Task: estimate the r²SCAN result for Ta$_2$Nb$_9$ in C2/m.
Answer: absorption of a small sphere in water (400 to 700 nm) 14 μm²/μm³ and absorption of a small sphere in water (700 to 1350 nm) 4.5 μm²/μm³

Q: What does r²SCAN give for Pd$_6$Sn$_2$Se in P-62m?
A: The absorption of a small sphere in water (400 to 700 nm) is 21 μm²/μm³ and the absorption of a small sphere in water (700 to 1350 nm) is 4.7 μm²/μm³.

Task: estimate the r2SCAN+U+rVV10 result for TiF in P3m1.
Answer: absorption of a small sphere in water (400 to 700 nm) 17 μm²/μm³ and absorption of a small sphere in water (700 to 1350 nm) 3.6 μm²/μm³

Task: estimate the r²SCAN result for LaNi$_2$SnSb in P4/nmm.
Answer: absorption of a small sphere in water (400 to 700 nm) 17 μm²/μm³ and absorption of a small sphere in water (700 to 1350 nm) 9.0 μm²/μm³